Crystal; Case; Method; Longest intra-adsorbate Ir-C bond length [angstrom]; Longest C–C bond in the adsorbed species [angstrom]
Ir(cod)Cp adsorbed on Ir(111) precovered with 1.2 (Cp) per nm²; 1.61 nm² cell, cod: 1,5-cyclooctadiene; rev-vdW-DF2; 2.32; 1.54